According to r2SCAN+U+rVV10, Cr1 O5 P1 (#85) has an exfoliation energy of 24.69 meV/Å².

At the r2SCAN+rVV10 level, Na2CaSi4 (R-3m) shows an exfoliation energy of 21.3 meV/Å².

At the r2SCAN+D4 level, TaMoTe4 (Pmn21) shows an exfoliation energy of 21.0 meV/Å².

At the r2SCAN+D4 level, Sb3Te2 (C2/m) shows an exfoliation energy of 26.3 meV/Å².

According to r2SCAN+rVV10, Br1 S1 Y1 (#59) has an exfoliation energy of 12.9 meV/Å².

At the r2SCAN+U+rVV10 level, Si2 Te1 (#63) shows an exfoliation energy of 20.3 meV/Å² and an exfoliation energy without the dispersion term of 5.64 meV/Å².

At the r2SCAN+rVV10 level, Ge2 Te3 (#12) shows an exfoliation energy of 14.7 meV/Å², a depth of a free layer's highest filled level below the vacuum's of 5.529 eV, a net moment of a free layer of 0 μB per nm², a theoretical excess of a free layer's least direct gap over its band gap of 0.13 eV and a theoretical excess of a free layer's band gap over the crystal's of 0.65 eV.

At the r2SCAN+rVV10 level, Hf1 Te1 (#129) shows an exfoliation energy of 32.0 meV/Å² and an exfoliation energy without the dispersion term of 10.03 meV/Å².

According to r2SCAN+rVV10, Se1 Si2 (#63) (orbitals: Se Si) has an exfoliation energy of 18.1 meV/Å², a share of Se s at the top of a free layer's filled states of 0.00 %, a share of Se p at the top of a free layer's filled states of 54 %, a share of Si s at the top of a free layer's filled states of 0.00 %, a share of Si p at the top of a free layer's filled states of 42 % and a share of Se s at the bottom of a free layer's empty states of 6 %.

According to r2SCAN+D4, Te5 Ti1 (#63) has an exfoliation energy of 14.4 meV/Å² and an exfoliation energy without the dispersion term of 4.31 meV/Å².

According to r2SCAN+rVV10, delta-GaSe (P63mc) (orbitals: Ga Se) has an exfoliation energy of 15.3 meV/Å², a share of Ga s at the top of a free layer's filled states of 6 %, a share of Ga p at the top of a free layer's filled states of 17 %, a share of Se s at the top of a free layer's filled states of 0.00 %, a share of Se p at the top of a free layer's filled states of 73 % and a share of Ga s at the bottom of a free layer's empty states of 33 %.

According to r2SCAN+rVV10, Nb5 Se8 (#12) has an exfoliation energy of 27.5 meV/Å² and an exfoliation energy without the dispersion term of 6.86 meV/Å².

At the r2SCAN+rVV10 level, NbSeS (P-3m1) shows an exfoliation energy of 23.3 meV/Å² and an exfoliation energy without the dispersion term of 5.06 meV/Å².

According to r2SCAN+rVV10, InSe2 (C2/m) has an exfoliation energy of 17.8 meV/Å² and an exfoliation energy without the dispersion term of 3.6 meV/Å².

At the r2SCAN+D4 level, Hf1 Te3 (#11) shows an exfoliation energy of 18.7 meV/Å² and an exfoliation energy without the dispersion term of 6.89 meV/Å².

At the r2SCAN+rVV10 level, Ga1 Nb1 O3 (#148) shows an exfoliation energy of 17.13 meV/Å².

According to optB86b-vdW, ordered Sb2Te1.5Se1.5 (#8) has an exfoliation energy of 23.6 meV/Å².